Computed values

crystal  space group  system  theory  remark  IP [eV]
SrCaNCl (112̄0)  R3m  3.7 Å film  PBEsol  -  2.58
Cs₂CaI₄ (100)  I4/mmm  9.1 Å film  HISS  -  6.24
ZrI2  -  sheet  r2SCAN+D3(BJ)-ATM  -  4.32
Ca2WO5  C2  (001) surface, 21.5 Å film  BLYP  -  4.86
GeSi₅ (010)  Pmn2₁  11.6 Å film, hydrogen-capped  PBEsol  -  4.65
GaAsO₄ (110)  C222₁  10.0 Å film  HSE06  -  9.18
Cs2CaCdI6  -  (10-10) film, about 7 Å thick, with Br for the outermost I  TASK  -  5.73
cubic Rb₃Bi (110)  Fm3̄m  6.3 Å film  r2SCAN  -  2.09
In₆Ga₂TeSe₇  -  isolated sheet  r2SCAN  doubtful  6.02
AlCl3  -  Pb substituting for Al in a sheet, 1 in 8  HISS  -  7.66
ZnGa₄As₄S (112̄0)  R3m  6.0 Å film  HSE06  -  5.56
Sb₂SSe₂  R3m  isolated sheet, 3 layers  HSE03  doubtful  6.02
Cd2Hg2SSe3  P3m1  (11-20) surface, 8.6 Å film  PBEsol  -  5.69
MgSn₃O₄  C2/m  isolated sheet, 1 layer  MVS  -  5.49
Sn₂GeSi (010)  P2₁/m  4.3 Å film, hydrogen-capped  LDA  -  5.07
Tl₂HgGeTe₄ (100)  I4̄2m  12.5 Å film  HSE06  -  5.54
α-UO₃ (101̄0)  P3̄m1  9.8 Å film  PBEsol  -  7.33
4H-CdBr₂  -  isolated sheet, 2 layers  r2SCAN+D4  -  7.63
TlHCl₂  P2₁/m  isolated sheet, 3 layers  LDA  -  6.62
MgSbSe₂I (010)  C2/m  4.0 Å film  EV93  -  5.70
Al₂SSe₂ (100)  Imm2  11.4 Å film  PBEsol  -  6.30
Zn₂Ge₃O₈  -  (100) thin film, about 10 Å thick (on the ordered crystal's own axes), with Cd for the outermost Zn  vdW-DF3-opt2  -  5.18
CsIO3  Pmn21  (110) surface, 15.0 Å film  r2SCAN  -  5.98
NiO₂  P6₃mc  isolated sheet, 1 layer  r2SCAN+D3(BJ)  -  8.76
Cd₂HgO₃ (112̄0)  R3̄m  6.8 Å film  HSE06  -  5.86
AuAsO₄ (100)  I4̄  15.1 Å film  TASK  -  8.19
Cu₂ZnGeS₂Se₂ (110)  Pmn2₁  10.0 Å film  LDA  -  5.18
GaBAs₂ (112̄0)  P3m1  3.7 Å film  PBEsol+D3(BJ)  -  5.25
BaMgF4  Cmcm  (010) surface, 14.4 Å film  r2SCAN  -  8.73
Mn₂ZrWO₈ (010)  Cmmm  7.0 Å film  PBEsol  not the ground state  6.17
cotunnite-type MnF₂ (001)  Pnma  13.7 Å film  HSEsol  not the ground state  7.52
GaBN2  P3m1  (11-20) surface, 5.7 Å film  mTASK  -  5.00